We ran LDA on the point defect Re_{Ge} in pyrochlore In2Ge2O7 (substituted fraction x = 1/8) (remark: doubtful: the moment doesn't fit the electron count, so bands are partly filled on this k-mesh) and found that its total spin moment ms of the cell is 2.889 Bohr magnetons and its maximum site-projected spin moment is 1.867 Bohr magnetons.

We ran r2SCAN on the neutral point defect As_{In} (site 3 of 6) in triclinic In6GaNAs6 [P1] (42-atom host supercell) (remark: doubtful) and found that its total spin moment ms of the cell is 0.222 Bohr magnetons and its maximum site-projected spin moment is 0.039 Bohr magnetons.

When the point defect Sn_{Bi} in tetragonal Cs2Sr2AsBi [P4mm] (substituted fraction x = 1/4) is calculated with MS0, the total spin moment ms of the cell is 0.997 Bohr magnetons and the maximum site-projected spin moment is 0.295 Bohr magnetons.

When the point defect Mo_{Ta} in monoclinic GdTaO4 [P2/c] (dopant: Mo, 25%) is calculated with r2SCAN, the total spin moment ms of the cell is 29 Bohr magnetons and the maximum site-projected spin moment is 6.939 Bohr magnetons.

When the point defect Cl_{S} (site 2 of 3) in monoclinic P2S5 [C2/c] (substituted fraction x = 1/40) is calculated with r2SCAN+D3(BJ), the total spin moment ms of the cell is 1 Bohr magnetons and the maximum site-projected spin moment is 0.165 Bohr magnetons.

When the neutral point defect H_{i} in vacancy-ordered double perovskite Rb2ZrCl6 (36-atom host supercell) is calculated with mBEEF, the total spin moment ms of the cell is 1 Bohr magnetons and the maximum site-projected spin moment is 0.488 Bohr magnetons.

We ran r2SCAN+D3(BJ) on the point defect Ga_{Se} in orthorhombic AgSe2NbO7 [Cmcm] (substituted fraction x = 1/8) and found that its total spin moment ms of the cell is 1 Bohr magnetons and its maximum site-projected spin moment is 0.311 Bohr magnetons.

We ran AK13 on the point defect I_{Se} in tetragonal AgAlSnSe4 [I-4] (substituted fraction x = 1/20) and found that its total spin moment ms of the cell is 1 Bohr magnetons and its maximum site-projected spin moment is 0.275 Bohr magnetons.

When the neutral point defect V_{Po} in cubic Cs2PoBr6 [Fm-3m] (36-atom host supercell) is calculated with r2SCAN, the total spin moment ms of the cell is 4 Bohr magnetons and the maximum site-projected spin moment is 0.604 Bohr magnetons.

We ran LDA on the neutral point defect V_{Ce} in tetragonal CeRu2P2 [I4/mmm] (25-atom host supercell) and found that its total spin moment ms of the cell is 0.003 Bohr magnetons and its maximum site-projected spin moment is 0.001 Bohr magnetons.

We ran LDA on the point defect Mn_{Cd} (site 1 of 2) in orthorhombic MgCd3Te4 [Pmm2] (substituted fraction x = 1/12) and found that its total spin moment ms of the cell is 5 Bohr magnetons and its maximum site-projected spin moment is 4.570 Bohr magnetons.

When Re substituting for Al (site 3 of 3) in Al4CO4 [Cmc21] (1 in 16) is calculated with MGGAC, the total spin moment ms of the cell is 2.028 Bohr magnetons and the maximum site-projected spin moment is 1.409 Bohr magnetons.

When the point defect Ba_{Cs} in tetragonal Cs2AgF5 [P4/mmm] (dopant: Ba, 25%) is calculated with PBEsol (remark: doubtful: the moment doesn't fit the electron count, so bands are partly filled on this k-mesh), the total spin moment ms of the cell is 2.5 Bohr magnetons and the maximum site-projected spin moment is 0.620 Bohr magnetons.

We ran rev-vdW-DF2 on the point defect Ti_{Sb} (3-fold site) in antimonselite (Sb2Se3) (substituted fraction x = 1/16) and found that its total spin moment ms of the cell is 1 Bohr magnetons and its maximum site-projected spin moment is 0.653 Bohr magnetons.

When the point defect Bi_{Sn} in rhombohedral CoB2SnO6 [R-3] (substituted fraction x = 1/4) is calculated with PBEsol, the total spin moment ms of the cell is 13 Bohr magnetons and the maximum site-projected spin moment is 2.651 Bohr magnetons.

We ran PBEsol on the point defect Li_{Ge} in phenacite-type Ge3N4 (substituted fraction x = 1/18) and found that its total spin moment ms of the cell is 2.996 Bohr magnetons and its maximum site-projected spin moment is 0.513 Bohr magnetons.

When the neutral point defect Po_{Pb} in rocksalt PbPo (32-atom host supercell) is calculated with TPSS (remark: doubtful), the total spin moment ms of the cell is 0.007 Bohr magnetons and the maximum site-projected spin moment is 0.002 Bohr magnetons.

When the point defect Pd_{Ni} in tetragonal Fe2IrCo2NiGa2 [P-4m2] (substituted fraction x = 1/4) is calculated with PBEsol (remark: doubtful), the total spin moment ms of the cell is 35.45 Bohr magnetons.

When the point defect Br_{Se} in trigonal HfPtS2Se2 [P-3m1] (substituted fraction x = 1/8) is calculated with r2SCANh (remark: doubtful), the total spin moment ms of the cell is 0.980 Bohr magnetons.

When the point defect Cd_{B} in zincblende BP (substituted fraction x = 1/27) is calculated with PBEsol (remark: doubtful), the total spin moment ms of the cell is 0.403 Bohr magnetons and the maximum site-projected spin moment is 0.018 Bohr magnetons.

We ran MS0 on the point defect N_{O} (site 3 of 5) in monoclinic MgCrO4 [C2/m] (substituted fraction x = 1/32) and found that its total spin moment ms of the cell is 1 Bohr magnetons and its maximum site-projected spin moment is 0.527 Bohr magnetons.

When the point defect Rh_{Ru} in hexagonal perovskite Ba3LaRu2O9 (substituted fraction x = 1/4) is calculated with HLE16 (remark: doubtful: the moment doesn't fit the electron count, so bands are partly filled on this k-mesh), the total spin moment ms of the cell is 7.576 Bohr magnetons and the maximum site-projected spin moment is 1.939 Bohr magnetons.

When the neutral point defect V_{In} in rhombohedral InGaAl2O6 [R-3] (40-atom host supercell) is calculated with PBEsol, the total spin moment ms of the cell is 3 Bohr magnetons and the maximum site-projected spin moment is 0.270 Bohr magnetons.

We ran r2SCAN on the point defect Fe_{Co} in cubic HfTiMoCo [F-43m] (substituted fraction x = 1/8) (remark: doubtful) and found that its total spin moment ms of the cell is 3.232 Bohr magnetons.

When Bi substituting for S (site 8 of 8) in Cd3HgS4 [P1] (1 in 16) is calculated with HSE12 (remark: doubtful), the total spin moment ms of the cell is 1 Bohr magnetons and the maximum site-projected spin moment is 0.290 Bohr magnetons.

When the point defect Fe_{Co} in hexagonal Sr3CoC3N3 [P63/m] (substituted fraction x = 1/4) is calculated with Hartree-Fock, the total spin moment ms of the cell is 1 Bohr magnetons and the maximum site-projected spin moment is 3.442 Bohr magnetons.

When Rh substituting for Cu in Cu2ZnSnSe4 [I-42m] (1 in 8) is calculated with r2SCAN (remark: doubtful: the moment doesn't fit the electron count, so bands are partly filled on this k-mesh), the total spin moment ms of the cell is 1.037 Bohr magnetons and the maximum site-projected spin moment is 0.594 Bohr magnetons.

We ran r2SCAN+rVV10 on Ge substituting for Ga in TiGa2F8 [C2/m] (1 in 6) and found that its total spin moment ms of the cell is 1 Bohr magnetons and its maximum site-projected spin moment is 0.551 Bohr magnetons.

When the neutral point defect V_{Tl} (14-fold site) in orthorhombic Tl3FeCl5 [Fmmm] (36-atom host supercell) is calculated with HSE12s, the total spin moment ms of the cell is 17 Bohr magnetons and the maximum site-projected spin moment is 3.732 Bohr magnetons.

When the point defect Au_{Pb} in orthorhombic SrPbHf2O6 [Amm2] (substituted fraction x = 1/4) is calculated with Hartree-Fock, the total spin moment ms of the cell is 1 Bohr magnetons and the maximum site-projected spin moment is 0.764 Bohr magnetons.

We ran r2SCAN+D3(BJ)-ATM on the point defect C_{N} (next to 4 Sc) in rhombohedral ScAlN2 [R3m] (substituted fraction x = 1/16) and found that its total spin moment ms of the cell is 1 Bohr magnetons and its maximum site-projected spin moment is 0.541 Bohr magnetons.

When the point defect P_{O} (1-fold site) in trigonal RbInW2O8 [P-3m1] (dopant: P, 4.17%) is calculated with r2SCAN, the total spin moment ms of the cell is 1 Bohr magnetons and the maximum site-projected spin moment is 0.441 Bohr magnetons.